Computed values

We ran GGA-PBEsol on In$_5$GeS$_4$ (I4/m) (same cell size and shape as Sc$_5$GeS$_4$) and found that its density of states within about 0.2 eV of the Fermi level is 0.239 states/eV per atom.

We ran r2SCAN+SOC on Y2Pt3PdCd2 (P3m1) and found that its density of states within about 0.2 eV of the Fermi level is 0.391 states/eV per atom.

When Ba$_4$Pd (Pm$\bar{3}$m) is calculated with r2SCAN+rVV10, the density of states within about 0.2 eV of the Fermi level is 0.800 states/eV per atom.

We ran r²SCAN on TiTaNiSi$_3$ (Amm2) and found that its density of states within about 0.2 eV of the Fermi level is 0.538 states/eV per atom.

When Ba$_4$SiGe$_3$ (Cm) (uniaxially strained by +1.6% along [010], zero transverse strain) is calculated with rev-vdW-DF2, the density of states within about 0.2 eV of the Fermi level is 0.348 states/eV per atom.

We ran rMS-RPBEl on Ag$_2$SnSbTe$_4$ (P2/m) and found that its density of states within about 0.2 eV of the Fermi level is 0.265 states/eV per atom.

We ran GGA-PBEsol on Co2InGe (Fm-3m) and found that its density of states within about 0.2 eV of the Fermi level is 0.445 states/eV per atom, its mean Fermi velocity is 4.577 10⁵ m/s, its spin polarisation near the Fermi level is 18.78 %, its shear modulus (Hill average) is 14.45 GPa, its Young's modulus (Hill average) is 42.10 GPa and its elastic constant C11 is 229.6 GPa.

We ran rSCAN on SrNi$_2$P$_2$ (I4/mmm) (+2.4% biaxial (110) strain at constant perpendicular cell length) and found that its density of states within about 0.2 eV of the Fermi level is 0.608 states/eV per atom.

We ran PBEsol+SOC on Mn$_2$CoGe (P4/mmm) (-3% isotropic strain within the (001) plane) and found that its density of states within about 0.2 eV of the Fermi level is 1.018 states/eV per atom, its largest spin moment on one atom is 2.045 μB and its largest orbital moment on one atom, in size is 0.033 μB.

We ran r²SCAN on NbW$_2$Pt$_2$Al$_4$ (C222) (at p = 2 GPa) (remark: doubtful: the average over energy may be far from the value at the Fermi level itself, and can even change the other way) and found that its density of states within about 0.2 eV of the Fermi level is 0.634 states/eV per atom.

We ran GGA-PBEsol on Ba2Pt2Au2BiAsSb2 (Pm) and found that its density of states within about 0.2 eV of the Fermi level is 0.340 states/eV per atom.

When BaLa$_3$Te$_4$ (Cmmm) is calculated with AM05, the density of states within about 0.2 eV of the Fermi level is 0.599 states/eV per atom.

We ran GGA-PBEsol on Sn$_2$GeN (P6$_3$/mmc) and found that its density of states within about 0.2 eV of the Fermi level is 0.376 states/eV per atom.

When Mn2Zr2CSi2 (I4/mmm) is calculated with r²SCAN, the density of states within about 0.2 eV of the Fermi level is 0.350 states/eV per atom, the spin polarisation near the Fermi level is 20.94 % and the largest spin moment on one atom is 2.859 μB.

We ran MS2 on Sn$_3$S$_4$Te$_2$ (P3m1) and found that its density of states within about 0.2 eV of the Fermi level is 0.238 states/eV per atom.

We ran r²SCAN on Au$_5$Cu$_3$ (I4mm) (at p = 2 GPa) and found that its density of states within about 0.2 eV of the Fermi level is 0.259 states/eV per atom.